Simulation summary

r2SCAN-D4//ωB97X-D3(BJ) predicts that gaseous AsO2H (name: hydridodioxoarsenic) (remark: not checked against measurements) has a vertical IE of 11.63 eV, an IE_ad of 11.26 eV, a vertical electron affinity EA_v of 0.79 eV, an adiabatic EA of 2.15 eV and an anion vertical detachment energy of 2.87 eV. ωB97M-V//ωB97X-D3(BJ) gives gaseous RuCp (name: (cyclopentadienyl)ruthenium) a vertical IE of 5.72 eV. ωB97M-V//ωB97X-D3(BJ) gives gaseous SnHCl2 (name: dichlorohydridotin) (remark: not checked against measurements) a vertical IE of 9.21 eV, an IE_ad of 8.21 eV, a vertical electron affinity EA_v of 2.52 eV, an adiabatic EA of 3.25 eV and an anion vertical detachment energy of 3.71 eV. CCSD(T)//ωB97X-D3(BJ) predicts that gaseous AlF3(C2H4) (name: (ethylene)trifluoroaluminium) (remark: not checked against measurements) has a vertical IE of 12.74 eV, an AIE (cation is a loosely bound fragment complex) of 10.71 eV, an adiabatic EA with rearrangement of the anion of 1.34 eV and a VDE of the rearranged anion of 2.68 eV. ωB97M-V//ωB97X-D3(BJ) predicts that gaseous ZrF4(NHMe2) (name: (dimethylamine)tetrafluorozirconium) (remark: not checked against measurements) has a vertical IE of 11.22 eV and an AIE (cation is a loosely bound fragment complex) of 8.92 eV. ωB97M-V//ωB97X-D3(BJ) predicts that gaseous Se(vinyl)Cl (name: chloro(vinyl)selenium) (remark: not checked against measurements) has a vertical IE of 8.64 eV, an IE_ad of 8.55 eV, a vertical electron affinity EA_v of 0.20 eV and an adiabatic EA of 1.64 eV. ωB97M-V//ωB97X-D3(BJ) predicts that gaseous pyrimidine has a vertical IE of 9.92 eV. r2SCAN-D4//ωB97X-D3(BJ) predicts that gaseous HfF2(OH) (name: difluoro(hydroxo)hafnium) (remark: not checked against measurements) has a vertical IE of 7.87 eV, an IE_ad of 7.46 eV, a vertical electron affinity EA_v of 0.70 eV, an adiabatic EA of 0.77 eV and an anion vertical detachment energy of 1.07 eV. B2GP-PLYP-D3(BJ)//ωB97X-D3(BJ) predicts that gaseous Rh(SiH3)(CO)2 (name: dicarbonyl(silyl)rhodium) (remark: not checked against measurements) has a vertical IE of 8.35 eV, an IE_ad of 8.10 eV, a vertical electron affinity EA_v of 1.29 eV, an adiabatic EA of 1.60 eV and an anion vertical detachment energy of 1.82 eV. r2SCAN-D4//ωB97X-D3(BJ) gives gaseous RhCl (name: rhodium monochloride) (remark: not checked against measurements) a vertical IE of 8.88 eV, an IE_ad of 8.78 eV, a vertical electron affinity EA_v of 1.57 eV, an adiabatic EA of 1.64 eV and an anion vertical detachment energy of 1.66 eV. CCSD(T)//ωB97X-D3(BJ) predicts that gaseous AlMe(nBu) (name: butyl(methyl)aluminium) (remark: not checked against measurements) has a vertical IE of 6.66 eV, a vertical electron affinity EA_v of 0.58 eV, an adiabatic EA of 1.06 eV and an anion vertical detachment energy of 1.28 eV. ωB97M-V//ωB97X-D3(BJ) gives gaseous GaCl3(NMe3) (name: trichloro(trimethylamine)gallium) (remark: not checked against measurements) a vertical IE of 10.85 eV, an AIE (cation is a loosely bound fragment complex) of 9.09 eV, an adiabatic EA of 0.51 eV and an anion vertical detachment energy of 2.13 eV. r2SCAN-D4//ωB97X-D3(BJ) gives gaseous Co(CO)3(NO) (name: tricarbonyl(nitrosyl)cobalt) a vertical IE of 8.84 eV. PBE0-D3(BJ)//ωB97X-D3(BJ) gives gaseous CuCp(C2H4) (name: (cyclopentadienyl)(ethylene)copper) (remark: not checked against measurements) a vertical IE of 7.43 eV and an IE_ad of 7.30 eV. r2SCAN-D4//ωB97X-D3(BJ) predicts that gaseous Si(OH)2 (name: dihydroxosilicon) (remark: not checked against measurements) has a vertical IE of 9.42 eV and an IE_ad of 8.79 eV. ωB97M-V//ωB97X-D3(BJ) gives gaseous Ru(PF3)4 (name: tetrakis(trifluorophosphine)ruthenium) (remark: not checked against measurements) a vertical IE of 8.51 eV, an IE_ad of 7.39 eV, a vertical electron affinity EA_v of 1.84 eV, an adiabatic EA of 2.90 eV and an anion vertical detachment energy of 3.89 eV. ωB97M-V//ωB97X-D3(BJ) predicts that gaseous ZnMe(SiH3) (name: methyl(silyl)zinc) (remark: not checked against measurements) has a vertical IE of 9.16 eV and an IE_ad of 8.65 eV. PBE0-D3(BJ)//ωB97X-D3(BJ) predicts that gaseous SeEt2 (name: diethylselenium) has a vertical IE of 8.00 eV. r2SCAN-D4//ωB97X-D3(BJ) predicts that gaseous OsO4 (name: osmium tetroxide) has a vertical IE of 12.55 eV. CCSD(T)//ωB97X-D3(BJ) predicts that gaseous IrOF (name: fluorooxoiridium) (remark: not checked against measurements) has a vertical IE of 10.67 eV, an IE_ad of 10.69 eV, a vertical electron affinity EA_v of 1.97 eV, an adiabatic EA of 2.38 eV and an anion vertical detachment energy of 2.50 eV. r2SCAN-D4//ωB97X-D3(BJ) gives gaseous InMe2(nPr) (name: dimethyl(propyl)indium) (remark: not checked against measurements) a vertical IE of 8.19 eV, an IE_ad of 7.26 eV, an adiabatic EA of 0.37 eV and an anion vertical detachment energy of 1.04 eV. PBE0-D3(BJ)//ωB97X-D3(BJ) predicts that gaseous TiCpMe3 (name: (cyclopentadienyl)trimethyltitanium) (remark: not checked against measurements) has a vertical IE of 8.77 eV, an IE_ad (rearranged cation structure) of 6.21 eV, a vertical electron affinity EA_v of 0.14 eV, an adiabatic EA of 0.65 eV and an anion vertical detachment energy of 0.97 eV. PBE0-D3(BJ)//ωB97X-D3(BJ) predicts that gaseous CF3CH2OH (name: 2,2,2-trifluoroethanol) has a vertical IE of 11.51 eV and an IE_ad of 10.78 eV. ωB97M-V//ωB97X-D3(BJ) gives gaseous Hf(iPr)Cl3 (name: trichloro(isopropyl)hafnium) (remark: not checked against measurements) a vertical IE of 9.40 eV, an IE_ad of 8.58 eV, a vertical electron affinity EA_v of 0.21 eV, an adiabatic EA of 0.78 eV and an anion vertical detachment energy of 1.81 eV.